## Cs2IrCl6 (space group Fm-3m), (111) surface, 17.5 Å film
DFT-PBEsol results
mean distance to the nearest neighbour: 2.598 Å
distance between the film's outermost nuclei: 14.44 Å
shortest distance between two atoms: 2.320 Å

## tetragonal perovskite SrHfO3
DFT-PBEsol results
lattice constant a: 5.715 Å
lattice constant c: 8.270 Å
density: 7.725 g/cm³
mean distance to the nearest neighbour: 2.174 Å
shortest distance between two atoms: 2.068 Å
experiment: SrHfO3 (orthorhombic perovskite, Pnma): density 7.6 g/cm³

## Al3GaSb2As2 (space group Cmm2)
DFT-PBEsol results
mean distance from As to its 4 nearest neighbours: 2.500 Å

## GeCrTe3, sheet
LAK results
electron affinity: 4.39 eV

## HfO2, thin (100)-oriented layer, approx. thickness 8 Å, Se instead of the outermost O
DFT-PBEsol results
electron affinity: 4.89 eV

## HfZrO4 (space group I41/a), (110) surface, 5.4 Å film
DFT-PBEsol results
ionization energy: 5.29 eV

## orthorhombic NbMo2 (space group Fmmm)
SevenNet-0 (machine-learned potential) results
remark: without LO-TO splitting
highest zone-center phonon: 198 cm⁻¹

## triclinic Zn4SnGeSi2N8 (space group P1)
DFT-PBEsol results
mean distance from Sn to its 4 nearest neighbours: 2.032 Å